{"compound": "B4C (boron carbide)", "space_group": "Cm", "system": "interstitial Cl (Cl(i))", "method": "HSE06", "remark": "this charge state isn't settled", "Cl–B nearest-neighbour bond length for charge +1 [Å]": 1.64, "Cl–B nearest-neighbour bond length for charge -2 [Å]": 1.71, "Cl–B nearest-neighbour bond length for charge -3 [Å]": 1.67}
{"compound": "cubic boron nitride", "system": "interstitial Cl (Cl(i))", "method": "r²SCAN", "remark": "this charge state isn't settled", "Cl–B nearest-neighbour bond length for charge +2 [Å]": 1.60}